CoAl₃ (C2/m, no. 12) was studied in r2SCAN, where its mean atoms-in-molecules (AIM) charge on Co equals -4.39 e and its mean atoms-in-molecules (AIM) charge on Al equals 1.46 e.
Hf2Pd3CuAl2 (P3m1) was studied in r2SCAN, where its optical reflectivity R at 450 nm equals 43 %, its optical reflectivity R at 550 nm equals 40 %, its optical reflectivity R at 633 nm equals 36 % and its optical reflectivity R at 650 nm equals 35 %.
C19H14O2S3 (P-1) was studied in r2SCAN+rVV10, where its heat of formation equals -0.05 eV/atom.
MgZr₂N (R3m, no. 160) was studied in r2SCAN, where its interband imaginary permittivity ε″ at 3 eV equals 9.6 and its interband imaginary permittivity ε″ at 5 eV equals 8.8.
Within r2SCAN, HfPo (P6₃/mmc, no. 194) is found to have a C11 of 134 GPa, a C12 of 58.1 GPa, a C13 of 69.4 GPa, a C33 of 163 GPa and a C44 of 89.6 GPa.
Hg₄CdSe₅ (P3m1, no. 156) was studied in r2SCAN+rVV10, where its heat of formation equals -0.32 eV/atom.
Zr4TiTe8 (R-3m) was studied in r2SCAN+rVV10, where its net magnetic moment μ equals 0.00 μB/atom.
U₂Se₃S (C2/m, no. 12) was studied in r2SCAN+rVV10, where its heat of formation equals -1.58 eV/atom.
Within r2SCAN, LiPm₂IrO₆ (P2₁/c, no. 14) is found to have an electron effective mass m* of 5.00 m0.
Within r2SCAN, HfAgIn (Pmmn, no. 59) is found to have a partial DOS of Hf 5d states at E_F per eV and Hf atom of 1.19, a partial DOS of Ag 4d states at E_F per eV and Ag atom of 0.054, a partial DOS of In 5s states at E_F per eV and In atom of 0.039 and a partial DOS of In 5p states at E_F per eV and In atom of 0.36.
RhAu₂Zn₅ (I4/mmm, no. 139) was studied in r2SCAN, where its electric field gradient (EFG) V_zz at rhodium nuclei equals -1.65 ×10²¹ V/m² and its Rh quadrupolar asymmetry parameter η_Q equals 0.00.
CsMgVI₆ (C2, no. 5) was studied in r2SCAN+U+rVV10, where its effective density of states for holes at room temperature equals 6.5e+19 cm⁻³, its spacing between the uppermost valence band and the next one of like spin equals 0.09 eV and its energy distance to the opposite-spin VBM equals 0.12 eV.
Pd₃In₂ (P6₃/mmc, no. 194) was studied in r2SCAN, where its lightness (L*) equals 84, its a* (CIELAB colour) equals -1, its b* equals 5 and its metric chroma C*_ab equals 5.
La2RhCuGe2 (P-6m2) was studied in r2SCAN, where its C11 equals 143 GPa, its C12 equals 99.5 GPa, its C13 equals 58.4 GPa, its C33 equals 117 GPa and its C44 equals 26.5 GPa.
Within r2SCAN, CaPt₂ZnGa (I4̄m2, no. 119) is found to have an avg. Bader vol. (Ca) of 13.5 Å³, an avg. Bader vol. (Pt) of 26.2 Å³, an avg. Bader vol. (Zn) of 13.3 Å³ and an avg. Bader vol. (Ga) of 14.4 Å³.
Within HSE06, CsSnPS₄ (Pnma, no. 62) is found to have a calculated smallest valence-to-conduction band separation at the same k-point of 2.61 eV, a calculated band gap including spin-orbit coupling of 2.55 eV and a calculated direct band gap with SOC of 2.59 eV.
Within r2SCAN, Ca₂Pd₄GaSb₃ (P4̄m2, no. 115) is found to have a heat of formation of -0.77 eV/atom.
Within r2SCAN, Hf₂Al (I4/mcm, no. 140) is found to have a heat of formation of -0.31 eV/atom.
TaNi₂Te₂S (P2₁/m, no. 11) was studied in r2SCAN+rVV10, where its C46 equals 13.3 GPa.
Ag2ZnBr4 (I-42m) was studied in r2SCAN+rVV10, where its n-type DOS effective mass equals 0.29 m0, its N_C (300 K) equals 4e+18 cm⁻³, its energy difference between the first and second conduction bands equals 2.78 eV, its m_h* equals 1.7 m0, its hole density-of-states effective mass equals 2.5 m0 and its effective density of states for holes at room temperature equals 1e+20 cm⁻³.
Within r2SCAN, SmCuP₂ (I4/mmm, no. 139) is found to have a Re(ε) at 633 nm of 2.1 and an ε_2 at 633 nm of 14.
Within r2SCAN+rVV10 shifted to the HSE06 gap, K₂PbBr₄ (Cmmm, no. 65) is found to have a n(0) of 1.80, an optical dielectric constant of 3.23, an index of refraction at 589 nm of 1.85, a Δn (long-wavelength limit) of 0.044, a double refraction for 589 nm light of 0.052 and a reciprocal dispersive power of 20.
Within r2SCAN+rVV10, C₁₁H₁₄OS (P1̄, no. 2) is found to have a bandgap pressure coefficient α_P of -108 meV/GPa, a calculated derivative of the band gap with respect to ln V of 1.16 eV, a calculated derivative of the smallest direct gap with respect to ln V of 1.43 eV and a bulk modulus of elasticity of 10.8 GPa.
Within r2SCAN+rVV10, C₈HN₄O₂Rb (P2₁/c, no. 14) is found to have an effective mass of holes at 13° to the c-axis of 3.9 m0, a hole effective mass along b of 8.4 m0 and a m* of holes at 13° from the normal to (100) of 12 m0.